Q: What does r2SCAN+rVV10 give for the reaction O-InMe2* + O → O-InMe(CH2)* + OH (hydrogen abstraction by a radical; following O-H* + InMe3 → O-InMe2* + CH4; the grafted In is bonded to one O and one OH of the surface) on α-cristobalite SiO2(101) with 4.9 single silanols per nm² (1.63 nm² cell) (remark: not checked against measurements)?
A: The transition-state energy above the adsorbed reactants is 0.13 eV, the ΔE‡ relative to separated reactants is -0.30 eV, the reverse barrier from the adsorbed products is 0.20 eV and the effective barrier with desorption included (largest climb from any state to a later one along the reaction path) is 0.33 eV.

Q: What does HSE06-D3(BJ)//r2SCAN+rVV10 with a CCSD(T) cluster correction give for the etch step (*Si)(*SiH)2SiH + MeOH(g) → (*Si)(*SiH)2Si(OCH3) + H2(g) (MeOH replacing H) on H-terminated Si(110) (one H per surface Si atom) (simulation box with 1.25 nm² in-plane area) (remark: r2SCAN+rVV10 missed its lab check on barriers)?
A: The intrinsic activation barrier (referenced to the adsorbed reactants) is 1.76 eV, the E(TS) − E(separated reactants) is 1.56 eV, the reverse barrier from the adsorbed products is 2.28 eV and the effective barrier (largest energy rise from an earlier to a later state along the pathway, including desorption) is 1.76 eV.

Q: What does rev-vdW-DF2//r2SCAN+rVV10 give for the reaction BH3(g) → BH2* + H* (dissociative adsorption) at the two atoms of one dimer (bare Ge and bare Ge) on chlorine-passivated (2×1) reconstruction of the germanium (001) surface, outside the reaction site (slab model with a 2.56 nm² lateral cell) (remark: r2SCAN+rVV10 missed its lab check on barriers)?
A: The transition-state energy relative to the adsorbed state is 0.15 eV and the apparent activation energy (TS relative to the separated reactants) is -0.98 eV.

Task: estimate the optB88-vdW//r2SCAN+rVV10 result for the reaction C4H7O* + H2 → butanal + H* at a full inhibitor layer of butanal (bound by butanal → C4H7O* + ½ H2; 4.0 per nm²) on clean W(110) surface (1.48 nm² of surface per supercell) (remark: r2SCAN+rVV10 missed its lab check on layers' densities and losses; a lower path may exist; the saddle may be that of another motion).
Answer: ΔE‡ (from the adsorbed state) 1.15 eV and apparent barrier (transition state vs. separated reactants) 1.08 eV

Task: estimate the HSE06-D3(BJ)//r2SCAN+rVV10 result for the reaction H* + H* → H2(g) (recombinative desorption) at neighbouring atoms of two dimers in one row (Si-H and Si-H) on otherwise clean Si(001)-2×1 with one Sb atom as the first atom's dimer partner (slab model with a 2.36 nm² lateral cell) (remark: r2SCAN+rVV10 missed its lab check on barriers; a bare dimer is flat rather than buckled in some state).
Answer: energy barrier 2.25 eV and reverse barrier from the adsorbed products 0.10 eV

Q: What does rev-vdW-DF2//r2SCAN+rVV10 give for the reaction In(CH3)3(g) + H* → In(CH3)2* + CH4(g) (exchange with a surface group; the molecule's C atom bonds to the surface group's H atom, and the rest of the molecule stays on the surface) at a surface P atom on H-covered In0.5Ga0.5P(001)-2×2 (one H on each dimer, 1.28 nm² cell) (remark: not checked against measurements; one random arrangement of the alloy)?
A: The transition-state energy relative to the adsorbed state is 0.77 eV, the apparent activation energy (TS relative to the separated reactants) is -0.12 eV, the reverse barrier from the adsorbed products is 1.29 eV and the overall reaction barrier, maximum energy rise from any state to a subsequent state, including product desorption is 0.77 eV.

Task: estimate the rev-vdW-DF2//r2SCAN+rVV10 result for the reaction SiH2Cl* → SiH2* + Cl* (further dissociation; following SiH2Cl2 → SiH2Cl* + Cl*; the grafted Si is bonded to three Cu of the surface) on bare Cu(111) (0.88 nm² cell) (remark: not checked against measurements).
Answer: energy barrier 0.35 eV and reverse activation energy 0.18 eV

Q: What does r2SCAN+rVV10 give for the reaction CH3* + H* → CH4(g) (recombinative desorption) at two bonded surface atoms (Ga-CH3 and N-H) on otherwise clean GaN(10-10), with one Al atom in the nearest like top site that isn't bonded to the site (slab model with a 1.32 nm² lateral cell) (remark: this method missed its lab check on barriers)?
A: The energy barrier is 2.40 eV and the reverse barrier from the adsorbed products is 1.00 eV.

Task: estimate the r2SCAN+rVV10 result for the reaction triazole → C2H3N3* (with its ring open; triazole = 1,2,4-triazole) on bare TiN(100) slab (1.16 nm² of surface per supercell) (remark: this method missed its lab check on barriers).
Answer: ΔE‡ (from the adsorbed state) 1.18 eV and apparent barrier (transition state vs. separated reactants) 0.03 eV

Q: What does r2SCAN+rVV10 give for the reaction SiH2Cl2(g) → SiHCl2* + H* (dissociative adsorption) at the two atoms of one dimer (bare Si and bare Si) on clean Si(001)-2×1, with one Sn atom in the nearest like top site that isn't bonded to the site (2.36 nm² cell) (remark: this method missed its lab check on barriers)?
A: The transition-state energy relative to the adsorbed state is 0.31 eV, the apparent activation energy (TS relative to the separated reactants) is -0.22 eV, the reverse activation energy is 2.12 eV and the overall kinetic barrier (largest cumulative energy climb between any state and a later one) is 0.31 eV.

Q: What does r2SCAN+rVV10 give for the reaction H2 → H* + H* on Co(0001) with 1 ML of H in fcc hollow sites (0.84 nm² of surface per supercell) (remark: this method missed its lab check on barriers)?
A: The ΔE‡ (from the adsorbed state) is 1.22 eV and the apparent barrier (transition state vs. separated reactants) is 1.17 eV.

Task: estimate the r2SCAN+rVV10 result for the reaction O-H* + InCl3 → O-InCl2* + HCl (first ligand exchange) on hydroxyl-terminated β-Ga2O3(010), 5.8 terminal OH and 5.8 bridging OH per nm² (slab model with a 1.37 nm² lateral cell) (remark: this method missed its lab check on barriers; no saddle was found).
Answer: transition-state energy relative to the adsorbed state 2.45 eV